Computed values

At the r2SCAN + T-matrix level, Bi on Ga's site in β-Ga2O3 (C2/m) (octahedral Ga site, neutral) (remark: not checked against measurements) shows a lowest resonant phonon-scattering frequency (sharp or broad, from the scattering phase shifts) of 1.5 THz. According to r2SCAN on HSE06 geometries, a cadmium dopant on a zirconium site in m-zirconium oxide (charge -1, spin 1/2, about C1 symmetry, nucleus: Zr with 7 O at 1.99 to 2.32 Å, 4.71 Å from the atom with the most spin) (remark: this charge is never the stable one; the isotropic part lacks core polarization; in a test radical the isotropic part was over 25% off the all-electron value) has an axial ⁹¹Zr hyperfine coupling b (A∥ = a + 2b) of -1.31 MHz. At the HSE06 on r2SCAN+rVV10 geometries level, a free-standing (010) film of 6 cation layers cut from polar orthorhombic (Pca21) HfO2 (polar axis c, with 4 H2O taken up on each face per 26 Å² cell) (remark: the same calculation in r2SCAN+rVV10 missed its lab check; the bare film is only metastable) shows an energy change from the bare film (per H2O taken up, negative if favorable) of -1.070 eV. At the r2SCAN+rVV10//rev-vdW-DF2 level, CH$_3$CCH on Ir(100) (remark: the same calculation in rev-vdW-DF2 missed its lab check on binding energies) shows a harmonic free energy of adsorption at 10 Pa (200 °C) of -2.69 eV, a harmonic free energy of adsorption at 10 Pa (300 °C) of -2.42 eV and a harmonic free energy of adsorption at 10 Pa (400 °C) of -2.15 eV. At the RPBE ΔSCF on r2SCAN+rVV10 geometries level, a surface Ti atom (bonded to 5 N, and to Cl of the adsorbate; 0.1 Å above the adsorbate-free surface's top heavy atom) beside the adsorbed product of the step TaCl5 → TaCl4* + Cl* on clean (100) surface of TiN (coverage 0.86 per nm²) (remark: its lab check passed, but had no case like this; the product may have lower forms) shows a core-level Ti 2p3/2 binding-energy shift (relative to the substrate's own line) of 0.46 eV. At the LAK on r2SCAN geometries level, CdTe (F-43m) with Al on 1.56% of the Cd sites (2.3×10²⁰ cm⁻³) (periodic array of neutral dopants, at the undoped r2SCAN+rVV10 lattice, no spin-orbit coupling) (remark: not checked against measurements) shows a band velocity relative to the undoped band's (corrected for the array's band folding, at the Fermi surface) of 0.99, a spectral weight kept by the unfolded band (at the Fermi surface) of 93 %, a share of the band on Al (at the Fermi surface) of 2.4 % and a share of the band on the replaced atom before doping (at the Fermi surface) of 0.7 %. At the rev-vdW-DF2 level, O$_3$* → O$_2$* + O* on Rh(211) already carrying 2.8 × 10¹⁴ CH$_2$CHCH$_2$/cm² (1.07 nm² cell) (remark: not checked against measurements; an adsorbed state may be short-lived; it may split as it lands; the layer rearranges into a higher form than its reference, and a lower one may exist) shows a reaction energy (each species adsorbed separately) of -2.52 eV. According to ωB97M-V/C-PCM//B3LYP-D4, the breaking of the Si-N bond in a cluster model of SiCN, Si(CH$_3$)(NH$_2$)$_2$-NHSiH$_3$, on reaction with H$_2$F$_3$⁻ in the aqueous phase (3 further explicit waters, etchant at 1 mol/L, associative path) (remark: this method missed its lab check) has a Gibbs energy of the reactant complex relative to the separated reactants (25 °C) of 9.7 kJ/mol, a Gibbs energy of the first transition state relative to the separated reactants (Si-F forms, 25 °C) of 34.8 kJ/mol, a Gibbs energy of the first intermediate relative to the separated reactants (adduct, 25 °C) of -20.1 kJ/mol, a Gibbs energy of the second transition state relative to the separated reactants (2 H transfers, 25 °C) of -4.4 kJ/mol, a Gibbs energy of the second intermediate relative to the separated reactants (adduct, 25 °C) of -22.8 kJ/mol and a Gibbs energy of the third transition state relative to the separated reactants (Si-F forms, 25 °C) of 17.8 kJ/mol. According to rev-vdW-DF2, a 6-layer stack of WSe2 in AbA BcB CaC BcB AbA BcB stacking (sites lettered from the bottom, anions in capitals) (remark: not checked against measurements) has a valence band maximum relative to the vacuum above of -5.062 eV and a conduction band minimum relative to the vacuum above of -4.037 eV. According to RPBE//r2SCAN+rVV10, the etch step (*Ge)GeF3 + HCl(g) → *GeH + GeClF3(g) (HCl breaking the last Ge-Ge back bond; once the site has reacted with 2 F2) on (2×1)-reconstructed Ge(100) surface with each dimer atom capped by a single F (1.28 nm² cell) (remark: r2SCAN+rVV10 missed its lab check on barriers; may include the relief of strain in an etched pit; other bonds change too) has a reverse barrier (from the adsorbed products) of 1.29 eV. According to DFT (LDA), HfO$_2$:Ce (Pca2₁, Ce on 6.25% of cation sites) (clamped to the polar phase's (001) plane at +3% biaxial strain, in its own lowest orientation, one quasi-random Hf30Ce2O64 cell) (remark: not checked against measurements) has an energy relative to the polar Pca21 film of -20.4 meV per formula unit. At the DFT-r2SCAN level, an indium dopant on a silicon site in RuSi (ruthenium monosilicide) (Pm$\bar{3}$m) (rich limits set by the pure elements or spontaneous vacancies, ignoring other compounds) (remark: not checked against measurements) shows a solution energy (Ru-rich, In from bulk In) of 1.59 eV and a solution energy (Si-rich, In from bulk In) of 1.86 eV. At the DFT-r2SCAN level, a Zn atom (bonded to 4 O; 3.33 Å from the defect) at interstitial H (charge +1; as a hydroxyl; nearest metals Zn at 2.5 Å, Ga at 2.7 Å, In at 2.8 Å, Zn at 3.0 Å and Zn at 3.1 Å) in amorphous In-Ga-Zn-O (In:Ga:Zn = 1:3:6) (remark: such values missed their lab check; a learned potential made the glass) shows a quadrupole coupling C_Q of ⁶⁷Zn of 25.9 MHz and a field-gradient asymmetry η of 0.30. At the DFT-r2SCAN level, a pair made of a hafnium dopant on an aluminum site and a hydrogen interstitial in sapphire (aluminium oxide) (net spin 0 μB at charge +2 and 1 μB at charge +1, in a metastable form at charge +2) (remark: one charge is never the lowest (negative U); the pair isn't bound at some charges; one vibration describes it poorly; such barriers missed their lab check, and real ones can be far lower) shows a classical capture barrier from the configuration-coordinate curves (electron capture at charge +2) of 0.27 eV, a Marcus capture barrier (electron capture at charge +2) of 0.00 eV, a classical capture barrier from the configuration-coordinate curves (hole capture at charge +1) of 0.00 eV and a Marcus capture barrier (hole capture at charge +1) of 0.05 eV. At the r2SCAN on r2SCAN+rVV10 geometries level, a surface Co atom (bonded to 9 Co, and to N of the adsorbate; 0.2 Å above the adsorbate-free surface's top heavy atom) beside intact adsorbed BuNH2 on adsorbate-free Co(0001) (coverage 1.19 per nm²) shows a Bader charge of Co (ground state) of 0.15 e, a Bader charge of Co (with the core hole, counting its charge) of 0.04 e, a local spin moment of Co (ground state) of 1.81 μB and a local spin moment of Co (with the core hole) of 0.55 μB. At the scalar-relativistic r2SCAN level, a free pair of neutral lutetium and lead atoms (lowest electronic state found, classical scattering by the repulsive part of the potential, Lu striking Pb at rest, by laboratory energy) (remark: not checked against measurements) shows a nuclear stopping cross section (at 184 eV) of 540 eV Å², a nuclear stopping cross section (at 553 eV) of 1050 eV Å², a nuclear stopping cross section (at 1844 eV) of 2050 eV Å² and a nuclear stopping cross section (at 5533 eV) of 3610 eV Å².